Computed values

LaSc4Ga5 (P4/mmm) by PBEsol → formation energy from the elements -0.6 eV atom⁻¹
NbSn (R-3m) by r2SCAN+rVV10 (remark: doubtful: it includes the strain energy of another functional's geometry) → ΔE (vs. I4/mmm phase) 152.9 meV atom⁻¹
Mg2PbF6 (P-31m) by HSE06 → calculated min. direct gap 6.843 eV, polycrystalline shear modulus in the Voigt-Reuss-Hill approximation 31.29 GPa, Young's modulus (Voigt–Reuss–Hill average) 82.14 GPa, elastic constant C11 123.4 GPa, elastic constant C12 56.46 GPa, elastic constant C13 53.78 GPa
SrGa2P2 (P63/mmc) by PBEsol+D3(BJ) → V/N 21 Å³/atom
YBiO2Se (Cmcm), biaxially strained by -1.2% in the (100) plane by PBEsol → hole effective mass (harmonic mean over directions) 0.579 m0, strain energy per atom 2.731 meV atom⁻¹, mean biaxial stress (tension positive) -2.115 GPa
MgSn3S2Se2 (R-3m) by LDA (remark: doubtful: it includes the strain energy of another functional's geometry) → formation energy from the elements -0.6 eV atom⁻¹
Mg2V2O7 (P-1), -0.5% uniaxial strain along [010] by r²SCAN (remark: doubtful) → hole effective mass (harmonic mean over directions) 2.539 m0
C8H18N2Te4 (C2/m), biaxially strained by +1.5% in the (100) plane, cell otherwise fixed by rVV10 → hole effective mass (harmonic mean over directions) 1.159 m0, strain energy per atom 0.325 meV atom⁻¹, mean biaxial stress (tension positive) 0.262 GPa
ordered In0.6Ga0.4P (R-3m) by PBEsol → mean density of states in a window of roughly ±0.2 eV centred on EF 0.479 states/eV per atom
BaNbSb2O8 (P-3m1) by HSE06 (remark: doubtful: it includes the strain energy of another functional's geometry) → formation energy from the elements -1.8 eV atom⁻¹
Ti2CrN3 (I4/mmm), -1.5% biaxial strain in the (001) plane by LDA → mean density of states in a window of roughly ±0.2 eV centred on EF 0.451 states/eV per atom, spin polarization near EF 11.66 %, largest single-site spin moment (m_max) 1.644 μ_B, strain energy per atom 10.83 meV atom⁻¹, mean biaxial stress (tension positive) -11.96 GPa
C10H10AgN2S8 (P-1) by r2SCAN+D3(BJ) → formation energy from the elements 0.0 eV atom⁻¹
In5AlP5As (P3m1), on the lattice of Ga5AlP5As by mTASK → calculated VBM–CBM gap 1.7 eV
CuNb2Sb3 (P-4m2) by HSE06 → calculated VBM–CBM gap 0.0 eV
InSnBi (I4mm) by r²SCAN → calculated VBM–CBM gap 0.0 eV
dinitrogen monoxide (N2O) (Pnma), +2.25% [001]/[100] shear strain by r2SCAN+D3(BJ) → calculated min. direct gap 6.312 eV
VSn2 (P6222) by PBEsol+DMFT → largest persistent d-electron local moment in the paramagnet 0.937 μ_B, largest instantaneous d-shell moment m_inst 2.256 μ_B, QP mass enhancement 1.890
TiNiCo6 (P4/mmm), P4/mmm ordering, 67% unlike pairs by PBEsol → density ρ 8.835 g/cc, nearest-neighbor distance averaged over all atoms 2.427 Å
TlGaSSe (P3m1), +0.75% uniaxial strain along [1-100] by B1WC → calculated min. direct gap 0.947 eV
Fe7Sn (I4/mmm), -2% uniaxial strain along [001] by PBEsol → magnetic moment 2.0 μB/atom
In2Al3NP4 (R3m) by PET-MAD-S 1.6 (machine-learned potential) → formation energy from the elements -0.5 eV atom⁻¹
K4Cd4As2BiSb (I4mm), biaxially strained by -1.2% in the (110) plane by AM05 → V/N 29 Å³/atom
CaAgCl6 (R-3m) by SevenNet-0 (machine-learned potential) → V/N 29 Å³/atom
CsNa4LiBi2 (P3m1) by r²SCAN → formation energy from the elements -0.5 eV atom⁻¹